Computed values

[r2SCAN meta-GGA] Rh (space group Fm-3m): average DOS within approximately ±0.2 eV of the Fermi level = 1.263 states/eV per atom, mean magnitude of the group velocity on the Fermi surface = 6.302 10⁵ m/s